At the r2SCAN level, AgInSn2 (No. 187) (under uniaxial strain of -2% in the [11-20] direction) shows a lattice constant a of 4.499 Å, a lattice constant c of 12.09 Å, a density of 7.340 g/cm³, a mean distance to the nearest neighbour of 2.902 Å, a shortest distance from In to its first shell of neighbours of 2.976 Å and a longest distance from In to its first shell of neighbours of 3.341 Å.
According to PBEsol, In4AlAs5 (Cm) (+1.5% uniaxial strain along [010]) has a lattice constant a of 14.05 Å, a lattice constant b of 4.314 Å, a lattice constant c of 10.37 Å, a density of 5.251 g/cm³, a mean distance to the nearest neighbour of 2.568 Å and a shortest distance from In to its first shell of neighbours of 2.627 Å.